* ferroelectric orthorhombic HfO2, Ti_Hf-H_i complex, charge 0, spin 1/2, about C1 symmetry, nucleus: Hf with 7 O at 2.04 to 2.23 Å, 3.32 Å from the atom with the most spin: DD-PBE0 on HSE06 geometries (remark: the electron may be partly the host's own) net spin within the atom's Voronoi cell 0.002 electrons